[DFT (r2SCAN)] LaCrF6 (space group Fm-3m): magnetization M = 0.38 μB/atom
[hybrid DFT (HSE06)] SrMgPd2 (11-20) (space group No. 166), 6.8 Å slab: work function Φ = 3.38 eV
[DFT (LDA)] CaAlAsO (11-20) (space group No. 186), 9.7 Å slab: E_vac − E_VBM = 4.78 eV
[GW (G0W0 from r2SCAN)] geikielite (magnesium titanate), Ir_Ti, 1 in every 8 substituted: theoretical widest DOS gap near the Fermi level EF = 2.210 eV, theoretical HOMO-LUMO energy gap ΔEHL = 1.576 eV [experimental value: undoped MgTiO3 (R-3): band gap 3.7 eV (298 K)]